Calculated properties

Task: estimate the PBE0-D3(BJ) on r²SCAN+rVV10 geometries result for one Ne atom in amorphous SiCN:H dielectric whose H atomic fraction is 21% (represented by Si46N32C26H28) (at one cell's bottleneck, in a ring of 10 Si, 7 C and 3 N atoms, centred 1.83 Å from the nearest atom of the undisturbed glass, closest contact Ne to H 1.97 Å) (remark: not checked against measurements; the glass is a bond-switching model).
Answer: overall permeation barrier along the optimal minimum-energy path (MEP) through the glass, referenced to the isolated gas species 0.28 eV and E_a for diffusion (highest transition state on the easiest route through the glass vs. the most stable site) 0.36 eV

Q: What does r²SCAN on r²SCAN+rVV10 geometries give for a C atom (in a molecule with no bond to the surface; bonded to 2 H, C and Ru; one of 2 alike) of intact adsorbed tricarbonyl(2,3-dimethylbutadiene)ruthenium on hydroxyl-terminated α-Al2O3(0001) at a bridging OH coverage of 15.3 nm⁻² (coverage 0.73 per nm²)?
A: The Q_Bader of C (ground state) is -0.17 e, the Q_Bader of C (final state, incl. core-hole charge) is -1.18 e and the screening electrons gained by the adsorbate with the core hole (Bader count, which overstates charge transfer) is 0.06.

Q: What does r2SCAN meta-GGA give for a Zn atom (bonded to 3 O and 1 H; to 4 O without the defect; 1.88 Å from the defect) at interstitial H (charge -1; as H on metal; nearest metals Zn at 1.6 Å, Zn at 1.9 Å, In at 2.2 Å, Zn at 3.0 Å and In at 3.4 Å) in amorphous In-Zn oxide (In:Zn = 1:2) (remark: such values missed their lab check; a learned potential made the glass; usually not the lowest form at this charge)?
A: The ⁶⁷Zn quadrupolar coupling constant C_Q is 30.2 MHz and the quadrupole asymmetry parameter η is 0.21.

Task: estimate the optB88-vdW//rev-vdW-DF2 result for CH3O(ad) on an Ir(111) slab preloaded with 1.9 C5H4Et groups per nm² (1.61 nm² cell) (remark: the same calculation in rev-vdW-DF2 missed its lab check on clean surfaces).
Answer: formation energy taking CH4(g), H2O(g) and H2(g) as reference states 1.02 eV